Relaxed structures from a DFT study of a 4-layer stack of GaSe in AbbA BaaB AbbA BaaB stacking; sites lettered from the bottom, anions in capitals

They can include metastable forms, forms that only their symmetry keeps from distorting, and reference structures, such as a clean host or a free molecule. Many lattices were held, and may come from another functional.

A free-standing sheet (8 Ga and 8 Se atoms), relaxed in r2SCAN+rVV10:
16
Lattice="3.2484 -1.8754 0 3.2484 1.8754 0 0 0 43" pbc="T T F"
Se 0 0 7.005
Ga 2.166 0 8.168
Ga 2.166 0 10.6
Se 0 0 11.763
Se 2.166 0 15.084
Ga 0 0 16.246
Ga 0 0 18.678
Se 2.166 0 19.841
Se 0 0 23.159
Ga 2.166 0 24.322
Ga 2.166 0 26.754
Se 0 0 27.916
Se 2.166 0 31.237
Ga 0 0 32.4
Ga 0 0 34.832
Se 2.166 0 35.995

A free-standing sheet (8 Ga and 8 Se atoms), relaxed in rev-vdW-DF2:
16
Lattice="3.2759 -1.8914 0 3.2759 1.8914 0 0 0 43" pbc="T T F"
Se 0 0 6.985
Ga 2.184 0 8.167
Ga 2.184 0 10.619
Se 0 0 11.804
Se 2.184 0 15.057
Ga 0 0 16.241
Ga 0 0 18.692
Se 2.184 0 19.877
Se 0 0 23.123
Ga 2.184 0 24.308
Ga 2.184 0 26.759
Se 0 0 27.943
Se 2.184 0 31.196
Ga 0 0 32.381
Ga 0 0 34.833
Se 2.184 0 36.015

A free-standing sheet (8 Ga and 8 Se atoms), relaxed in optB86b-vdW:
16
Lattice="3.2677 -1.8866 0 3.2677 1.8866 0 0 0 43" pbc="T T F"
Se 0 0 6.982
Ga 2.178 0 8.168
Ga 2.178 0 10.615
Se 0 0 11.802
Se 2.178 0 15.056
Ga 0 0 16.243
Ga 0 0 18.69
Se 2.178 0 19.877
Se 0 0 23.123
Ga 2.178 0 24.31
Ga 2.178 0 26.757
Se 0 0 27.944
Se 2.178 0 31.198
Ga 0 0 32.385
Ga 0 0 34.832
Se 2.178 0 36.018

A free-standing sheet (8 Ga and 8 Se atoms), relaxed in LDA:
16
Lattice="3.2099 -1.8532 0 3.2099 1.8532 0 0 0 43" pbc="T T F"
Se 0 0 7.301
Ga 2.14 0 8.468
Ga 2.14 0 10.872
Se 0 0 12.043
Se 2.14 0 15.184
Ga 0 0 16.354
Ga 0 0 18.76
Se 2.14 0 19.93
Se 0 0 23.07
Ga 2.14 0 24.24
Ga 2.14 0 26.646
Se 0 0 27.816
Se 2.14 0 30.957
Ga 0 0 32.128
Ga 0 0 34.532
Se 2.14 0 35.699
